Calculated properties

compound  case  functional  remark  result
SiGe (F-43m) at a substitutional Pb doping level of 3.7×10²⁰ cm⁻³ (Si-site dopant fraction x = 1.56%)  ordered alloy, periodic array of neutral dopants, at the undoped r2SCAN lattice, no spin-orbit coupling  LAK on r2SCAN geometries  not checked against measurements  band velocity relative to the undoped band's (corrected for the array's band folding, conduction band, at the level that one electron per dopant would reach) 1; spectral weight kept by the unfolded band (conduction band, at the level that one electron per dopant would reach) 97 %; share of the band on Pb (conduction band, at the level that one electron per dopant would reach) 1.0 %; share of the band on the replaced atom before doping (conduction band, at the level that one electron per dopant would reach) 0.7 %
CH₃OH* dissociating to CH₃* + OH* on Mo/Si-terminated tetragonal MoSi₂ (110)  -  rev-vdW-DF2  -  C-O distance in the transition state (breaking bond) 2.06 Å; magnitude of the transition state's imaginary frequency (rigid slab) 465 cm-1; net Bader charge on the adsorbate in the transition state -0.50 e; zero-point correction to the forward barrier -0.16 eV
amorphous Ga-Zn mixed oxide with a molar Ga-to-Zn ratio of 5:1  Ga atom (with a share of the trapped electrons; neighbours O at 1.90, 1.90 and 2.05 Å; nearest metal Ga at 2.55 Å; 1.69 Å from the defect) at an O vacancy (charge 0; the missing O was bonded to 3 Ga; nearest metals Ga at 1.5 Å, Ga at 1.7 Å, Ga at 2.9 Å, Ga at 3.0 Å and Zn at 3.5 Å)  HSE06 ΔSCF on r2SCAN geometries  not checked against measurements; a learned potential made the glass  core-level Ga 2p binding-energy shift (relative to its element's mean in the defect-free film) -0.56 eV
wurtzite Al₀.₆₇Sc₀.₃₃N(0001) film sandwiched between two Mo(110) electrodes under short-circuit boundary conditions  8 cation planes thick, ordered alloy with zigzag chains of the rarer cation, bcc Mo strained to fit the film, abrupt single-domain model, with Hf in place of all the outermost cations at its top interface, at the top electrode  LDA on r2SCAN+rVV10 geometries  the same calculation in r2SCAN+rVV10 missed its lab check; includes any change in the interface's bonding  change in the electron barrier on polarization switching (pointing away from the electrode minus toward it) -0.01 eV
gas-phase reaction WH₂(O)Cl₂ + H₂ → WH₃(O)Cl + HCl  -  r2SCAN-D4//ωB97X-D3(BJ) (ωB97X-V for some structures)  the same calculation in ωB97M-V missed its lab check on activation energies; the saddle lies below the separated products  activation enthalpy at 298 K (from separated reactants, singlet path) 101.3 kJ/mol
bare TiN(100)  O atom (in C4H10O3P; bonded to P, and to Ti of the surface; one of 2 alike) of reacted BuPO3H2 (split into C4H10O3P (on Ti) and H (on Ti)), coverage 0.56 per nm²  r2SCAN ΔSCF on r2SCAN+rVV10 geometries  its lab check passed, but had no case like this; other products may be lower  core-level O 1s binding energy (from the Fermi level, calibrated to one measured line) 531.54 eV
Cl elimination from SiCl₂N(C(CH₃)(NCH(CH₃)₂))(CH(CH₃)₂)* on Ni/Si-terminated NiSi(010), lattice axes ordered b < a < c, yielding SiClN(C(CH₃)(NCH(CH₃)₂))(CH(CH₃)₂)* + Cl*  -  harmonic transition-state theory on RPBE//rev-vdW-DF2  may include a sideways shift of the top layer, which this method favours  log10 of the forward rate constant in s⁻¹ (200 °C) 10.5; log10 of the forward rate constant in s⁻¹ (300 °C) 10.9; log10 of the forward rate constant in s⁻¹ (400 °C) 11.1; log10 of the backward rate constant in s⁻¹ (300 °C, per site at unit coverages) 4.4
a free-standing (110) film of 8 cation layers cut from monoclinic (P21/c) Hf0.5Zr0.5O2  Hf and Zr in alternate planes, with 1 HCl taken up on each face per 38 Å² cell  r2SCAN+rVV10  not checked against measurements; sensitive to the arrangement of H  magnitude of the difference between its faces' vacuum levels 0.13 eV; change in ionisation energy from the bare film (from the bulk band edge, mean of both faces) 2.02 eV
amorphous In-Zn mixed oxide with a molar In-to-Zn ratio of 1:1  O atom (of a hydroxyl; neighbours Zn at 2.13 Å (which has 4 O), In at 2.24 Å (6 O), In at 2.40 Å (5 O); H at 0.990 Å; 0.99 Å from the defect) at interstitial H (charge +1; as a hydroxyl; nearest metals Zn at 2.2 Å, In at 2.6 Å, In at 2.7 Å, In at 2.7 Å and In at 2.9 Å), 1 eV broadening, energy scale calibrated to ZnO's measured peak  r2SCAN with half a core hole  such values missed their lab check; a learned potential made the glass  onset of the O K-edge absorption (where the cross-section reaches 0.25 Mb) 532.96 eV; centroid of the O K-edge absorption (over 528 to 548 eV) 539.68 eV; peak energy of the O K-edge absorption (1st of 2 peaks) 535.8 eV; peak energy of the O K-edge absorption (2nd of 2 peaks) 539.9 eV
pristine Rh(111) slab  band of the bend of CH bonded to two C and Ru (the 2nd highest in wavenumber of 6 such; one mode per cell) at the reacting site after the step RuCp2 → Ru(C5H5)* + C5H5*, 1.0 nm² cell  rev-vdW-DF2  not checked against measurements; the product may have lower forms  infrared intensity (per cell, field normal to the surface) 0.0 km/mol
pristine tungsten (110) substrate  Ru atom (bonded to 6 C, and to 4 W of the surface) of intact adsorbed Ru(EtCp)2, coverage 0.88 per nm²  RPBE ΔSCF on r2SCAN+rVV10 geometries  not checked against measurements; partly dissociated, with a bond stretched by over 18%; less sure for a transition metal in a compound  core-level Ru 3d5/2 binding-energy shift (relative to Ru bonded to 10 C in gaseous Ru(EtCp)2, after adding the adsorbate-free surface's work function) -0.73 eV
Sn at the Ru(0001)/TiN(111) coincidence interface with Ti-terminated TiN  one solute atom per 1.01 nm², matched at 16:13 surface cells, rotated by 13.9°, TiN strained by 0.3% and 0.3%  RPBE  the same calculation in r2SCAN missed its lab check; an idealized interface, with no sites tried inside the TiN; the conductor would break within itself first  Rice-Wang change in the work of separation per solute atom (negative if embrittling) (solute on the TiN fracture surface) -1.06 eV